| Formula | Symmetry | System | Method | Theoretical E$_g$ [eV] |
|---|---|---|---|---|
| monoclinic CsIn$_2$KO$_2$ | Cm, no. 8 | shear strain of +1.2% between the [001] and [010] directions | HISS | 1.41 |
| orthorhombic S$_2$SeTeZn$_4$ | Amm2, no. 38 | - | WC | 0.68 |
| monoclinic ordered WSe$_{0.25}$Te$_{1.75}$ | Cm, no. 8 | - | GW (G₀W₀@HSE06) | 1.34 |
| Cu2CdGeS2Se2 | Fmm2 | - | DFT-r2SCAN | 0.48 |
| rhombohedral Bi$_2$CaO$_6$Zr | R3, no. 146 | - | DFT-HSE06 | 4.33 |
| MgHgTe2 | Pmn21 | at 1 GPa | DFT-HSE06 | 1.39 |
| rhombohedral Al$_2$Se$_6$Zn$_3$ | R3, no. 146 | - | DD-RSH-CAM | 3.35 |
| hexagonal AuCa$_2$P$_2$Pd | P-6m2, no. 187 | - | vdW-DF-cx | 0.00 |
| Hg3Sb2Cl2 | P-1 | - | HSE06+D3(BJ) | 0.35 |
| hexagonal C$_4$SiTaTi$_6$ | P-6m2, no. 187 | - | DFT-HSE06 | 0.00 |
| orthorhombic BaGeMg$_2$SiSr | Imm2, no. 44 | - | DFT (LDA) | 0.00 |
| cubic AgSbSn | F-43m, no. 216 | +1.5% strain applied along the [001] axis | vdW-DF2 | 0.00 |